| Compound | Symmetry | Case | Method | Remark | Result |
|---|---|---|---|---|---|
| VW | Fd-3m | - | RPA on RPBE's orbitals, for r2SCAN's lowest face | - | surface energy by the RPA 3.30 J/m² |
| lanthanum bismuth oxide La₃BiO₇ | #63 | - | DFT-HSE06 | - | calculated band gap 2.7 eV |
| SrSi₇N₁₀ | #7 | - | DFT-r2SCAN | - | shear modulus 104 GPa; Young's modulus 257 GPa |
| indium telluride In₅Te | #164 | - | r2SCAN+rVV10 | - | calculated band gap 0.0 eV |
| PbBi₃Ge₅O₁₄(AsO₄) | #1 | - | r2SCANh | - | calculated band gap 4.0 eV |
| Na₂B₅C₂N₃ | #20 | neutral N vacancy defect | DFT-r2SCAN | - | change of the net moment by a vacancy 1 μB |
| Fe4NiSi3 | P-31m | - | DFT-r2SCAN | - | energy of formation -0.3 eV per atom |
| Ge₁₃As₄Te₂ | #227 | - | r2SCAN+rVV10 | - | bulk modulus 62 GPa |
| Mg₁₆GeTe₁₈ | #143 | Ag in an interstitial position | r2SCAN+rVV10 | in a cell of 35 atoms | volume that one added Ag atom takes up 23.3 Å³ |
| InAlP2 | Pmn21 | - | DFT-r2SCAN | - | shear modulus 41 GPa; Young's modulus 105 GPa |
| AgCd₃InTeSe₄ | #8 | - | r2SCAN+rVV10 | - | shear modulus 13 GPa; Young's modulus 36 GPa |
| Ba-Co-Al compound BaCoAl₄ | #51 | - | DFT-r2SCAN | - | energy of formation -0.3 eV per atom |